Calculated properties

Formula	Space group	System	Method	Remark	Result
low quartz (silica)	-	F-F pair (F_{O}–F_{i}), charge -1, spin 1/2, about C1 symmetry, nucleus: O with 2 Si at 1.59 to 1.69 Å, 3.95 Å from the atom with the most spin	PBEsol on HSE06 geometries	this charge is never the stable one	¹⁷O A_iso -6.54 MHz; ¹⁷O anisotropic HFCC A_aniso (A∥ = A_iso + 2A_aniso) -1.16 MHz; CQ(¹⁷O) -5.26 MHz; spin-up minus spin-down electron count in the atom's Voronoi cell 0.010 electrons
a-SiOₓ (x = 1.75, Si40O70 model)	-	one Ar atom, at one cell's bottleneck, in a ring of 8 Si and 7 O atoms, centred 2.54 Å from the nearest atom of the undisturbed glass, closest contact Ar to O 2.77 Å, at the transition state	r2SCAN+rVV10	the glass is a bond-switching model	q_Bader(Ar) 0.00 e; greatest distance moved by any atom of the glass 0.29 Å; strain energy E_strain of the host glass 0.19 eV
bare RuAl(110)	-	B atom (in BCl2; bonded to 2 Cl, and to 2 Ru of the surface) of reacted BCl3 (split into BCl2 (on Ru) and Cl (on Al and Ru)), coverage 1.00 per nm²	r2SCAN+rVV10	other products may be lower	min. B-Cl bond distance 1.86 Å; max. B-Cl bond distance 1.87 Å; adsorbate–substrate bond distance d(B–Ru) 2.09 Å; Δz above the uppermost heavy atom of the adsorbate-free surface 1.6 Å
amorphous InGaZnO4 cooled from the melt at 270 K/ps	-	O atom (bonded to 3 In and 1 Ga; 2.91 Å from the defect) at an O vacancy (charge +2; the missing O was bonded to 2 In and 2 Zn; nearest metals In at 2.2 Å, In at 2.4 Å, Zn at 2.7 Å, Zn at 2.9 Å and Zn at 3.1 Å)	HSE06 on r2SCAN geometries	such values missed their lab check; a learned potential made the glass	NQCC C_Q for ¹⁷O -3.07 MHz
single Mo adatom on a 3% biaxially compressed Mo(110) surface	-	-	RPBE	the same calculation in r2SCAN+rVV10 missed its lab check on metal adatoms	ΔE_ads from the free atom (negative = exothermic) -4.614 eV
CH3CHCH2 adsorbed on the Ru(10-15) surface	-	-	detailed balance with unit sticking on r2SCAN+rVV10//rev-vdW-DF2	the same calculation in rev-vdW-DF2 missed its lab check on binding energies	log10 k_des(200 °C) in s⁻¹ -5.0; log10 k_des(300 °C) in s⁻¹ -1.2; log10 k_des(400 °C) in s⁻¹ 1.4
In-Ga-Zn oxide (amorphous, 4:2:3 metal atomic ratio)	-	O atom (bonded to 2 In and 2 Zn; 3.32 Å from the defect) at an O vacancy holding one H (charge -1; as H on metal; the missing O was bonded to 1 In, 1 Ga and 1 Zn; nearest metals Ga at 1.4 Å, In at 1.8 Å, Zn at 2.2 Å, In at 3.2 Å and Zn at 3.3 Å)	HSE06 on r2SCAN geometries	such values missed their lab check; a learned potential made the glass; it may ionize in a larger cell; metals trap two of the electrons, and in HSE06 such forms are almost never as stable as charge +1	NQCC C_Q for ¹⁷O 2.36 MHz
loss of one H atom from adsorbed SiH2 to the Ir(211) surface, leaving SiH* and H*	-	-	rev-vdW-DF2	this method missed its lab check; the saddle is mainly another motion than the bond's breaking	Ea from the adsorbed reactant 0.06 eV
gas-phase reaction cod → cyclo[CCCH2CH2CHCHCH2CH2] + H2	-	cod: 1,5-cyclooctadiene	ωB97M(2)//PBE0-D3(BJ)	not checked against measurements	ΔrH(298 K) 195.4 kJ/mol
(-111)-oriented monoclinic HfO2 after surface hydroxylation (2.3 × 10¹⁴ terminal and 2.3 × 10¹⁴ bridging OH groups/cm²)	-	C atom (bonded to 3 H and C) of intact adsorbed BuSH, coverage 0.76 per nm²	r2SCAN ΔSCF on r2SCAN+rVV10 geometries	its lab check passed, but had no case like this	C 1s core-level binding energy (CLBE, from the surface's pre-adsorption vacuum level, aligned to one measured peak) 289.61 eV
reactant complex of the gas-phase reaction Ru(EtCp)(dmpd) + Si(OH)(NH2)3 → Ru(OSi(NH2)3)(EtCp) + Hdmpd	-	singlet; second reactant: a molecular model of a silanol on nitride; surface modeled: silicon nitride; Hdmpd: 2,4-dimethyl-1,3-pentadiene, dmpd: 2,4-dimethylpentadienyl	ωB97X-D3(BJ)	-	r_H–C (bond formed during the reaction) 2.41 Å; Mayer bond order (MBO) of the H–C bond created during the reaction 0.03
Ga on Hf's site near the interface of amorphous HfO2 on amorphous InGaZn4O7	-	6.1 Å into the amorphous HfO2 from interface 1, at a site bonded to 7 O, Fermi level at the VBM of amorphous InGaZn4O7, against α-Ga and hcp Hf	HSE06	one site in one model; includes a wider rearrangement of the stack; a hybrid's energy for a metal is a doubtful reference; not checked against measurements	E_f (q = +1) 5.08 eV
gaseous trimethoxy(phenyl)silane (SiPh(OMe)3)	-	Si atom (bonded to 3 O and C), isolated molecule	HSE06 ΔSCF on r2SCAN+rVV10 geometries	-	vacuum-referenced Si 2p3/2 core-level binding energy calibrated against one experimental peak 107.17 eV; Si 2p3/2 BE shift from Si with 4 bonded H neighbors in SiH4 vapor 0.07 eV
In-Ga-Zn oxide (amorphous, 1:1:2 metal atomic ratio)	-	Ga atom (bonded to 4 O; 3.93 Å from the defect) at an O vacancy holding one H (charge -1; as H on metal; the missing O was bonded to 1 In and 2 Zn; nearest metals Zn at 1.9 Å, Zn at 2.3 Å, Zn at 2.9 Å, In at 2.9 Å and Zn at 3.3 Å)	r²SCAN	such values missed their lab check; a learned potential made the glass; it may ionize in a larger cell; metals trap two of the electrons, and in HSE06 such forms are almost never as stable as charge +1; includes a lasting rearrangement of the glass	NQCC C_Q for Ga-71 17.7 MHz; asymmetry parameter of the nuclear quadrupole interaction 0.87
CH3CH2CH(ads) → CH3CH2C(ads) + H(ads) on C54-TiSi2(131) (Si/Ti termination, a < b < c)	-	-	optB88-vdW//rev-vdW-DF2	not checked against measurements	energy change of the surface reaction, each species adsorbed on its own 0.22 eV
TaSi2	P6222	dissolved Cu, rich limits set by the pure elements or spontaneous vacancies, ignoring other compounds	r²SCAN	not checked against measurements	equilibrium activation energy for diffusion by the interstitial mechanism, relative to its most stable site (Ta-rich limit) 4.11 eV; equilibrium activation energy for diffusion by the interstitial mechanism, relative to its most stable site (Si-rich limit) 3.42 eV
the gas-phase dissociation SiMe3(OtBu)⁺ → SiMe2(OtBu)⁺ + CH3	-	-	ωB97M-V//ωB97X-D3(BJ)	not checked against measurements	dissociation energy D_0 0.64 eV
monoclinic Al7InN8	Cm, monoclinic	Si interstitial (Si_{i}), an ordered alloy	HSE06	a lower state may be missing; the guest may have taken a host atom's site; this method missed its lab check	most positive stable charge 4 e
the aqueous oxidation of the Si-Si bond of SiH2-Si on an edge of a ten-atom cage cut from silicon and capped with H, as on a (100) face (a cluster model of silicon) by H2O2	-	3 further explicit waters, etchant at 1 mol/L, multistep oxidation	B3LYP-D4/C-PCM	this method missed its lab check; a lower path may exist	ΔG at 25 °C from the lower to the upper of the two points defining the ωB97M-V barrier 141.8 kJ/mol
initially bare Al(110), after adsorbing 8.9 F per nm²	-	0.90 nm² cell	r2SCAN+rVV10	a rebuilt layer, which a real surface needn't reach	mean net atomic charge (Bader) before modification, surface Al that gains 1 added F neighbours -0.07 e; q_Al from Bader analysis, averaged over surface Al with 1 bonded added F, after modification 0.39 e; pre-modification average Al–Al back-bond distance (bonds that remain unbroken) at surface Al sites that bind 1 added F 2.787 Å; mean bond distance from surface Al carrying 1 added F to its back-bonded Al neighbours, intact bonds, after modification 2.789 Å
Si(100)(2×1)-F, one F atop each dimer atom	-	etch step (*Si)SiF3 + *Si-F → *Si + *Si + SiF4(g) (SiF4 leaving, with a neighbour's F; once the site has reacted with 2 F2), 1.18 nm² cell	RPBE//r2SCAN+rVV10	r2SCAN+rVV10 missed its lab check on barriers	activation energy barrier 1.17 eV; reverse reaction barrier with the products still adsorbed 1.32 eV
Ti(CH3)I3 dissociation into TiI3 and CH3 on the Al-terminated (110) surface of γ-TiAl	-	-	optB88-vdW//rev-vdW-DF2	the same calculation in rev-vdW-DF2 missed its lab check	Ea from the adsorbed reactant 0.52 eV
amorphous Al2O3 surface with an OH density of 7.2 nm⁻²	-	MoO2Br2 adsorbed, 1.11 nm² cell	optB88-vdW//r2SCAN+rVV10	not checked against measurements; includes a surface proton's move; one patch of a glass that a learned potential made; the slab has a lower form	E_ads of the molecule (negative = bound) -1.64 eV
beta-Si3N4	P63/m	Zn on Si's site, charge -2, no free-carrier scattering, 1e20 defects/cm³	HSE06 (partly with r2SCAN force constants) + T-matrix and Boltzmann transport	the same calculation in r2SCAN missed its lab check on dopants that give free carriers; the defect's scattering is probably a little low; this method makes the pure crystal's conductivity far too high	mean defect-induced phonon scattering rate at 2 THz 1.3 ns⁻¹; mean defect-induced phonon scattering rate at 3 THz 27 ns⁻¹; mean defect-induced phonon scattering rate at 4 THz 130 ns⁻¹; mean defect-induced phonon scattering rate at 6 THz 170 ns⁻¹; mean defect-induced phonon scattering rate at 8 THz 170 ns⁻¹; mean defect-induced phonon scattering rate at 12 THz 140 ns⁻¹
cubic tungsten	Im-3m, cubic	H bound to a monovacancy, H next to 5 W, including the vacancy's formation, H taken from H2 gas	r2SCAN+rVV10 on rescaled r2SCAN geometries	not checked against measurements	solution energy without ZPE correction 3.31 eV
polar orthorhombic (Pca21) HfO2 with Sr on 3.12% of the cation sites and compensating vacancies on 1.56% of the O sites	-	(001) film at 0% biaxial strain, one quasi-random Hf31SrO63 cell, uniform polarization reversal with oxygen crossing the cation planes, through Pbcm	r²SCAN	the same calculation in r2SCAN+rVV10 missed its lab check; real films switch at far lower fields	intrinsic coercive field from max. dE/dP along the path, forward switching 19.8 MV/cm; backward-switching intrinsic Ec, from the steepest gradient of the energy–polarization path 19.0 MV/cm
GeO2/Ge(111) stack	-	Ge atom (bonded to 3 O at 1.74 to 1.76 Å and 1 Ge at 2.48 Å; 1.6 Å into the amorphous GeO2 from the interface) in a stack	PBEsol ΔSCF on HSE06 geometries	atoms' shifts narrowly missed their lab check; one small model of the interface; includes this model's interface dipole	Ge 2p core-level shift with respect to the mean binding energy in the germanium interior 1.15 eV; initial-state Ge 2p CLS (vs. Ge interior average) 0.11 eV; core-hole screening contribution to the Ge 2p shift with respect to the average line inside the elemental germanium 1.04 eV
Cu2O(100) model of the Cu native oxide, with 5.6 bridging OH sites per nm²	-	reaction HfCl4 → HfCl3* + Cl* at a full inhibitor layer of (dimethylamino)trimethylsilane (bound by SiMe3(NMe2) + H* → SiC3H9* + C2H7N; 2.8 per nm²), 1.43 nm² cell	optB88-vdW//r2SCAN+rVV10	not checked against measurements; a product has no bond to the surface, and might desorb; a surface atom is drawn up, over an unknown barrier	reaction energy to the adsorbed products, relative to the separated reactants -1.06 eV
cubic rocksalt (B1) AlN with magnesium and tantalum substituting 16.7% and 8.33% of the cations, respectively	-	stress-free, one quasi-random Al36Mg8Ta4N48 cell	r2SCAN+rVV10	-	Bader charge of Al (average) 2.54 e; Bader charge of Ta (average) 2.64 e; Bader charge of Mg (average) 1.71 e; Bader charge of N (average) -2.41 e
wurtzite AlN with Nd on 16.7% of the cation sites	-	stress-free, one quasi-random Al40Nd8N48 cell, uniform polarization reversal through the layered hexagonal structure	r²SCAN	the same calculation in r2SCAN+rVV10 missed its lab check; real films switch at far lower fields	intrinsic coercive field from max. dE/dP along the path, forward switching 37.1 MV/cm; backward-switching intrinsic Ec, from the steepest gradient of the energy–polarization path 33.4 MV/cm
cubic germanium	Fd-3m, cubic	Ge-site Pb at the (111) ESF, charge 0	r2SCAN (VASP)	-	relaxation volume far from the fault 14.7 Å³
dissociative attachment process e + RuCl2(NH2) → Cl⁻ + RuCl(NH2) in the gas phase	-	-	ωB97M-V//ωB97X-D3(BJ)	not checked against measurements	thermochemical onset at 0 K -0.51 eV